First-principles data

Q: What does HSEsol give for a neutral Nb vacancy (site 3 of 6) in Nb14PtSn [Cmmm] (32-atom cell)?
A: The density of states within about 0.4 eV of the Fermi energy is 0.833 states/eV per atom.

Task: estimate the r2SCAN+rVV10+SOC result for a copper-for-palladium substitution in Pd₃AuSn₂Sb₆ [R3̄] (on 1 of 6 sublattice sites).
Answer: density of states within about 0.4 eV of the Fermi energy 0.425 states/eV per atom

Task: estimate the r2SCAN meta-GGA result for Sb substituting for Al (12-fold site) in Fe5Al8 [I-43m] (1 in 16).
Answer: density of states within about 0.4 eV of the Fermi energy 0.412 states/eV per atom, spin polarization around the Fermi energy -20.99 % and largest single-site spin moment (m_max) 2.165 μB

Q: What does DFT (PBEsol) give for neutral helium in an interstitial position in Ti₂VB₂ [P4/mbm] (simulation box of 30 atoms)?
A: The density of states within about 0.4 eV of the Fermi energy is 0.783 states/eV per atom.

Task: estimate the TM result for a gold-for-copper substitution in LuCuAs₂ [P4/nmm] (on 1 of 8 sublattice sites).
Answer: density of states within about 0.4 eV of the Fermi energy 0.244 states/eV per atom

Task: estimate the WC result for D019 Ti₃In.
Answer: density of states within about 0.4 eV of the Fermi energy 1.297 states/eV per atom

Q: What does HSE06 hybrid DFT give for a copper-for-palladium substitution in HfPtPd₂ [P4/mmm] (6.25% Cu-doped)?
A: The density of states within about 0.4 eV of the Fermi energy is 0.394 states/eV per atom.

Q: What does HSEsol give for InAlAs2 [Amm2]?
A: The density of states within about 0.4 eV of the Fermi energy is 0.285 states/eV per atom.

Task: estimate the HSE06 hybrid DFT result for neutral nickel on the zirconium site in HfZrNi₄ [F4̄3m] (simulation box of 24 atoms).
Answer: density of states within about 0.4 eV of the Fermi energy 0.515 states/eV per atom

Task: estimate the r2SCAN meta-GGA result for Cd substituting for Zn (8-fold site) in Pd4Zn2SnGe [P4/mmm] (1 in 8).
Answer: density of states within about 0.4 eV of the Fermi energy 0.366 states/eV per atom

Q: What does HSE12s give for a calcium-for-magnesium substitution in MgRh₂ [Fd3̄m] (on 1 of 8 sublattice sites)?
A: The density of states within about 0.4 eV of the Fermi energy is 0.536 states/eV per atom.

Q: What does HSE06 hybrid DFT give for Ta₅NbW₆ [Immm]?
A: The density of states within about 0.4 eV of the Fermi energy is 0.652 states/eV per atom.

Q: What does mBEEF give for neutral hydrogen in an interstitial position in Hf₆TiN₇ [R3̄] (simulation box of 28 atoms)?
A: The density of states within about 0.4 eV of the Fermi energy is 0.315 states/eV per atom.

Q: What does r2SCAN+SOC give for In₃Ga₃N₄As₂ [Cm]?
A: The density of states within about 0.4 eV of the Fermi energy is 0.067 states/eV per atom.

Task: estimate the SOGGA11 result for Zr₇TaCo₂Ni₂ [Cmm2].
Answer: density of states within about 0.4 eV of the Fermi energy 1.161 states/eV per atom

Q: What does HSE06 hybrid DFT give for TaNi [P63/mmc]?
A: The density of states within about 0.4 eV of the Fermi energy is 0.736 states/eV per atom.

Task: estimate the DFT (PBEsol) result for bcc Fe [Im-3m].
Answer: density of states within about 0.4 eV of the Fermi energy 0.929 states/eV per atom, spin polarization around the Fermi energy 35.87 % and largest single-site spin moment (m_max) 2.142 μB
When Fe (Im-3m) is measured, the ordered moment is 2.2 μB (for Fe, polarized neutron diffraction).

Q: What does DFT (PBEsol) give for neutral nitrogen in an interstitial position in TaFe₄In [F4̄3m] (simulation box of 24 atoms)?
A: The density of states within about 0.4 eV of the Fermi energy is 0.838 states/eV per atom, the spin polarization around the Fermi energy is -14.24 %, the total magnetic moment per cell is 23.27 μB and the largest single-site spin moment (m_max) is 1.848 μB.

Q: What does optB88-vdW give for a neutral Bi interstitial in ZrBi [P4/nmm] (32-atom cell)?
A: The density of states within about 0.4 eV of the Fermi energy is 0.638 states/eV per atom.

Q: What does r2SCAN+SOC give for a platinum-for-gold substitution in LaAuCu₄ [F4̄3m] (on 1 of 4 sublattice sites)?
A: The density of states within about 0.4 eV of the Fermi energy is 0.460 states/eV per atom.

Q: What does DFT (PBEsol) give for Co3NiB4 [Cm]?
A: The density of states within about 0.4 eV of the Fermi energy is 0.434 states/eV per atom and the ΔE_mix vs. Cmcm NiB and Cmcm CoB is -3.913 meV/atom.

Q: What does rSCAN give for PdSe [P42/mmc]?
A: The density of states within about 0.4 eV of the Fermi energy is 0.449 states/eV per atom.

Q: What does DFT (PBEsol) give for neutral hydrogen in an interstitial position in CaPdIn [P31m] (simulation box of 27 atoms)?
A: The density of states within about 0.4 eV of the Fermi energy is 0.510 states/eV per atom.

Task: estimate the DFT (PBEsol) result for Ti₄Ir₃ [P1̄].
Answer: density of states within about 0.4 eV of the Fermi energy 0.809 states/eV per atom, Hill-averaged shear modulus GH 84.18 GPa, Young's modulus E in the Hill approximation 224.6 GPa, VRH Poisson's ratio 0.334, polycrystalline longitudinal sound velocity 5.207 km s⁻¹ and transverse elastic wave velocity in the polycrystal 2.601 km s⁻¹

Q: What does HSEsol give for a neutral niobium-site vacancy (next to 1 Ge and 13 Nb) in Nb₈Ge [Fmmm] (simulation box of 36 atoms)?
A: The density of states within about 0.4 eV of the Fermi energy is 0.770 states/eV per atom.

Q: What does r2SCAN+SOC give for LuIr₃B₂ [P6/mmm]?
A: The density of states within about 0.4 eV of the Fermi energy is 0.309 states/eV per atom.

Task: estimate the DFT-LDA result for a bismuth-for-silicon substitution in HfWSi [Pnma] (on 1 of 8 sublattice sites).
Answer: density of states within about 0.4 eV of the Fermi energy 0.466 states/eV per atom

Task: estimate the HSE06 hybrid DFT result for a magnesium-for-germanium substitution in Ni₂Ge (dinickel germanide) [P6₃/mmc] (on 1 of 12 sublattice sites) (remark: doubtful: a missing or small moment may come from starting with too little spin, or none).
Answer: density of states within about 0.4 eV of the Fermi energy 0.390 states/eV per atom

Task: estimate the vdW-DF-cx result for NbNiSi [Pnma].
Answer: density of states within about 0.4 eV of the Fermi energy 0.622 states/eV per atom

Q: What does DFT-LDA give for a neutral Ir-on-Mg antisite in MgNb2Ir3 [P4/mmm] (24-atom cell)?
A: The density of states within about 0.4 eV of the Fermi energy is 0.923 states/eV per atom.

Q: What does DFT (PBEsol) give for Y₂HfN₃ [P3̄m1]?
A: The density of states within about 0.4 eV of the Fermi energy is 0.183 states/eV per atom.

Q: What does rMS-RPBEl give for Y2RhGa6 [P-3]?
A: The density of states within about 0.4 eV of the Fermi energy is 0.535 states/eV per atom.